DFT results

Compound  Symmetry  System  Method  Isomer shift against CaSnO3 or SnO2 (Sn) [mm/s]  Quadrupole splitting (Sn) [mm/s]  Field gradient Vzz (Sn) [×10²¹ V/m²]  Field gradient's asymmetry (Sn)
Ba2AlSnTe5  Cmc21  119Sn Mössbauer spectrum  r2SCAN+rVV10  2.83  0.38  -4.60  0.21
La4CoSn  C2/m  119Sn Mössbauer spectrum  r²SCAN  1.82  -0.33  3.94  0.26
Ni7SnP2  I4/mmm  119Sn Mössbauer spectrum  r²SCAN  1.29  0.08  -1.00  0.00
BaSn2Bi2  R-3m  119Sn Mössbauer spectrum  r2SCAN+rVV10  2.84  0.26  -3.08  0.00